r²SCAN gives Sc3Ag [Immm, no. 71] a 450 nm reflectance of 45 %, a 550 nm reflectance of 52 %, a 633 nm reflectance of 51 % and a 650 nm reflectance of 50 %. r²SCAN gives TiNbIn [C2/m, no. 12] a 450 nm reflectance of 52 %, a 550 nm reflectance of 53 %, a 633 nm reflectance of 52 % and a 650 nm reflectance of 52 %. r²SCAN gives Sr2Pd4GeBi3 [P-4m2, no. 115] a 450 nm reflectance of 30 %, a 550 nm reflectance of 48 %, a 633 nm reflectance of 65 % and a 650 nm reflectance of 66 %. r²SCAN predicts that Mg3Pd2Pt [P-3m1, no. 164] has a 450 nm reflectance of 54 %, a 550 nm reflectance of 65 %, a 633 nm reflectance of 68 % and a 650 nm reflectance of 69 %. r²SCAN predicts that BaSrCa2Ni [P4/mmm, no. 123] has a 450 nm reflectance of 53 %, a 550 nm reflectance of 59 %, a 633 nm reflectance of 58 % and a 650 nm reflectance of 58 %. r²SCAN gives Mg2Ag2In [C2/c, no. 15] a 450 nm reflectance of 77 %, a 550 nm reflectance of 69 %, a 633 nm reflectance of 69 % and a 650 nm reflectance of 69 %. r²SCAN predicts that hcp erbium metal has a 450 nm reflectance of 53 %, a 550 nm reflectance of 54 %, a 633 nm reflectance of 50 % and a 650 nm reflectance of 51 %. r²SCAN gives Ti6Co2N [P21/c, no. 14] a 450 nm reflectance of 55 %, a 550 nm reflectance of 53 %, a 633 nm reflectance of 53 % and a 650 nm reflectance of 53 %.